DFT results

## silicon (Si), Pt$_{Si}$–Sn$_{Si}$, net magnetization 0 μB (q = 0), 1 μB (q = -1)
r²SCAN results
remark: the spin is unsure; such energies were too low in their lab check
vertical photoionization energy for electron emission from charge state -1: 0.10 eV
vertical PL energy, valence band hole captured by the defect at q = -1: 0.67 eV

## monoclinic hafnia, N$_{O}$ center, O sublattice position coordinated by 3 Hf atoms, mean separation 2.08 Å, total spin magnetization 0 μB (charge state +1), 1 μB (charge state 0)
DD-r2SCAN results
remark: one charge is never the lowest (negative U); a lower electronic state was found; the host also self-traps holes; such values missed their lab check
E$_{opt}$ (vertical), hole photoionization to the valence band from charge +1: 6.27 eV

## β-silicon nitride (P6$_3$/m, #176), Os$_{Si}$ center, net magnetization 1 μB (q = -5), 0 μB (q = -6)
HISS results
remark: an unsure charge correction; such values missed their lab check
vertical photoionization energy for electron emission from charge state -6: 1.23 eV
vertical PL energy, valence band hole captured by the defect at q = -6: 5.40 eV

## m-zirconium dioxide, Co$_{Zr}$ center, net magnetization 4 μB (q = +1), 5 μB (q = 0)
DD-r2SCAN results
remark: the same atoms are lower as another defect; the spin is unsure; the host also self-traps holes; such values missed their lab check
E$_{opt}$ (vertical), hole photoionization to the valence band from charge +1: 1.86 eV

## wurtzite GaN (P63mc), interstitial W, net spin 2 μB at charge +2 and 1 μB at charge +1, in a metastable form at charge +1
DD-r2SCAN results
remark: such values missed their lab check
vertical photoionization energy for electron emission from charge state +1: 1.17 eV
vertical PL energy, valence band hole captured by the defect at q = +1: 2.52 eV
E$_{opt}$ (vertical), hole photoionization to the valence band from charge +2: 3.67 eV

## alpha-quartz silica, P$_{Si}$ center, net magnetization 0 μB (q = +1), 1 μB (q = 0)
HISS results
remark: one charge is never the lowest (negative U); such values missed their lab check
vertical photoionization energy for electron emission from charge state 0: 5.71 eV
vertical PL energy, valence band hole captured by the defect at q = 0: 3.26 eV

## β-Ga2O3 (C2/m), Cu on Ga's site, on the Ga site with 6 O neighbours at a mean 2.00 Å, net spin 3 μB at charge +1 and 2 μB at charge 0
DD-r2SCAN results
remark: the host also self-traps holes; such values missed their lab check
E$_{opt}$ (vertical), hole photoionization to the valence band from charge +1: 2.27 eV

## IGZO (InGaZnO$_4$) (P2/m, #10), N$_{O}$ center, cation-ordered model, O sublattice site surrounded by 3 In + 1 Zn at 2.12 Å on average, spin moment 1 μB at charge +4 and 2 μB at charge +3, higher-energy local minimum at charge +3
r²SCAN results
remark: it has rearranged away from the named sites; one charge is never the lowest (negative U); an unsure charge correction; such energies were too low in their lab check
vertical photoionization energy for electron emission from charge state +3: 1.31 eV
vertical PL energy, valence band hole captured by the defect at q = +3: 0.48 eV

## 4H-silicon carbide, Si$_{i}$ center, net magnetization 1 μB (q = -1), 0 μB (q = -2)
HISS results
remark: one charge is never the lowest (negative U); such values missed their lab check
vertical photoionization energy for electron emission from charge state -2: 1.02 eV
vertical PL energy, valence band hole captured by the defect at q = -2: 2.66 eV